crystal & space group & system & method & remark & result & expt. \\
\hline
Li$_{2}$GeSe$_{3}$ & Imm2 & under biaxial strain of +2% in the (001) plane & DFT-HSE06 & - & a 3.986 Å; b lattice parameter 12.36 Å; length of lattice vector c 5.845 Å; ρ 3.730 g/cc; average distance from each atom to its closest neighbor 2.403 Å; shortest bond length from Se to its first coordination sphere 2.307 Å & - \\
ordered MgSiP$_{1.5}$Sb$_{0.5}$ & C2 & - & SevenNet-l3i5 (machine-learned potential) & without LO-TO splitting & highest phonon wavenumber at q = 0 (without LO–TO splitting) 432 cm⁻¹ & - \\
WSc$_{5}$YO$_{12}$ & P1 & under biaxial strain of +1% in the (001) plane & DFT-PBEsol & - & cell volume per atom 11.7 Å^3/atom & - \\
Cu$_{3}$K$_{3}$As$_{2}$ & R-3m & - & PET-OMAD-S (machine-learned potential) & - & lowest Γ-point phonon frequency excluding acoustic modes (imaginary reported as negative) 55.83 cm⁻¹ & - \\
AlPS$_{2}$Se$_{2}$ & C2 & - & DFT-r2SCAN & - & E$_{form}$ -0.59 eV atom⁻¹ & - \\
AlV$_{2}$ & Cmcm & at p = 6 GPa & DFT-r2SCAN & - & cell volume per atom 13.4 Å^3/atom & - \\
NbLaBa$_{2}$O$_{6}$ & I4/m & [100] axis strained uniaxially by +0.8% & DFT-PBEsol & - & computed band gap E$_{g}$ 3.09 eV & - \\
Cu$_{2}$Pt$_{2}$AsPS$_{4}$ & Cm & at p = 8 GPa & DFT-PBEsol & - & electronic DOS in a window of about ±0.2 eV centered on the Fermi energy 0.056 states/eV per atom & - \\
Ga$_{2}$PdCaGe & I4mm & - & DFT-PBEsol & without LO-TO splitting & highest phonon wavenumber at q = 0 (without LO–TO splitting) 232 cm⁻¹ & - \\
In4GaAs5 & I-4 & on the lattice of In4GaP5 & DFT-HSE06 & - & computed band gap E$_{g}$ 1.21 eV & Ga0.2In0.8As (alloy, F-43m): band gap 0.51 eV (film, 300 K, direct; epitaxial single crystal on (100) GaAs, n = 1e17-1e18 cm-3, electroreflectance) \\
ordered Ta$_{0.5}$Nb$_{0.5}$As$_{0.5}$P$_{0.5}$ & Pc & under biaxial strain of +1% in the (010) plane & SevenNet-l3i5 (machine-learned potential) & - & lowest Γ-point phonon frequency excluding acoustic modes (imaginary reported as negative) 93.82 cm⁻¹ & - \\
CdAg$_{2}$GeSe$_{2}$S$_{2}$ & C2 & - & ωB97X & doubtful: it includes the strain energy of another functional's geometry & enthalpy of mixing ΔH$_{mix}$ from the I-42m end members Ag$_{2}$CdGeS$_{4}$ and Ag$_{2}$CdGeSe$_{4}$ 4.109 meV per atom & - \\
Hg2Zn2STe3 & Pm & - & PET-OMat-S (machine-learned potential) & - & cell volume per atom 30.6 Å^3/atom & - \\
Ag$_{3}$Pt & Pm-3m & - & DFT-r2SCAN & - & a 4.051 Å; ρ 12.95 g/cc; average distance from each atom to its closest neighbor 2.865 Å & - \\
InScRb$_{2}$I$_{2}$Br$_{4}$ & P-1 & - & DFT-PBEsol & - & B$_{0}$ 15 GPa & - \\
rhombohedral Bi & R-3m & +1.6% biaxial strain in the (11-20) plane, other dimensions held & DFT (LDA) & - & lowest Γ-point phonon frequency excluding acoustic modes (imaginary reported as negative) 65.46 cm⁻¹ & - \\